First-principles data

| Compound | System | Method | Remark | Result |
|---|---|---|---|---|
| single O atom adsorbed on the fcc Al(100) surface in each periodic cell | 128 Å² surface cell | r2SCAN + Boltzmann transport | this method missed its lab check | 1 − p, with p the Fuchs specularity parameter (0 for specular reflection) 0.288; (ρ_film − ρ0)·t/2 for a thick film with two identical surfaces 3.26 μΩ cm nm; effective diffuse-scattering area per defect 27.4 Å²; ρt (defective) − ρt (clean), scaled to an areal defect density of 1 nm⁻² 3.10 μΩ cm nm |
| Cu-terminated θ-CuAl2(211) with a flat, clean surface | cut with its top layer 0.21 Å above the next (Al) layer, primitive surface cell | LAK + Boltzmann transport | the same calculation in r2SCAN missed its lab check on pure metals | 1 − p, with p the Fuchs specularity parameter (0 for specular reflection) 0.869; surface-scattering contribution to the resistivity–thickness product per surface, thick-film limit, averaged over current directions 12.85 μΩ cm nm; dρ/d(1/t) per surface in the thick-film limit, J ∥ [1-1-1] 12.78 μΩ cm nm; added resistivity times thickness per surface of a thick film (current perpendicular to [1-1-1]) 12.91 μΩ cm nm; diffuse scattering fraction 1 - p before relaxation (0 for specular scattering) 0.824; (ρ − ρ_bulk)·d per surface of a thick film in the fully diffuse limit 14.79 μΩ cm nm |